* MeNH2 adsorbed on Ru(0001), with a quarter layer of O in hcp hollows (2×2), 0.99 intact molecules per nm²: RPBE shortest bond from adsorbate N to surface Ru 2.29 Å